Calculated properties

trigonal ZrRu3Si2 [P-3m1]; WC (remark: doubtful: it includes the strain energy of another functional's geometry); energy of mixing ΔE_mix (reference states: RuSi and RuZr, both in space group Pm-3m): -39.66 meV atom⁻¹